Computed values

At the optB86b-vdW level, neutral Ru(Al) in Al4CuRu [No. 123] (24-site supercell) shows a mean density of states in a window of roughly ±0.4 eV centred on EF of 0.504 states/eV per atom.